Computed values

decomposition of surface-bound SiH(CH3)3 to surface-bound Si(CH3)3 and H on Mo(110) with 10.7 coadsorbed Si atoms per nm², surface cell area 1.12 nm²; optB88-vdW//rev-vdW-DF2 (remark: the same calculation in rev-vdW-DF2 missed its lab check on clean surfaces' barriers; the clean surface's value is doubtful); difference in gas-referenced transition-state energy between the covered and clean surfaces (covered − clean): -0.04 eV
reaction AlH3(N(CH3)3)* → AlH3* + N(CH3)3* on Al/Ni-terminated NiAl(110) precovered with 2.1 PF3 per nm², surface cell area 0.94 nm²; rev-vdW-DF2 (remark: this method missed its lab check on clean surfaces' barriers; only an estimate, as no saddle converged; the clean surface's value is doubtful); difference in gas-referenced transition-state energy between the covered and clean surfaces (covered − clean): -0.12 eV